Computed values

With PBE, we obtain for orthorhombic ordered InAs₀.₅Sb₀.₅ [C222] (under uniaxial strain of -0.5% in the [100] direction) a volume per atom of 25.8 Å3/atom.

Calculations on orthorhombic AgZr₂ [Cmmm] with AM05 yield a DOS within ~0.2 eV of E_F of 1.512 states/eV per atom.

Calculations on monoclinic MnCoNi₆ [C2/m] (-0.5% biaxial strain parallel to (001)) with PBE yield a DOS within ~0.2 eV of E_F of 1.308 states/eV per atom, a spin polarization ratio near the Fermi energy of -62.96 %, a highest spin moment of any atom of 3.255 μ_B, a strain energy per atom of 0.518 meV per atom and an average in-plane stress (tensile positive) of -1.510 GPa.

Calculations on rhombohedral FeLa₂BiO₆ [R3̄] (under uniaxial strain of +1.6% in the [11̄00] direction) with rSCAN yield a calculated bandgap energy of 0.61 eV.

With PBEsol, we obtain for trigonal ordered Ga₀.₇₅Al₀.₂₅P [P3m1] (uniaxially strained by +2% along [0001], zero transverse strain) (remark: without LO-TO splitting) a highest optical phonon frequency at Γ of 428 1/cm.

Calculations on rhombohedral Mg₂SnSiO₆ [R3] (+3% biaxial strain parallel to (0001)) with PBE0 yield a calculated bandgap energy of 5.24 eV.

Calculations on rhombohedral KCu₃O₂ [R3̄m] with PBE yield a calculated minimum vertical band gap of 1.558 eV.

Calculations on tetragonal Ca₂MoFeSi₂ [P4̄m2] (external pressure of 3 GPa) with PBEsol yield a relative volume change of -4.281 %.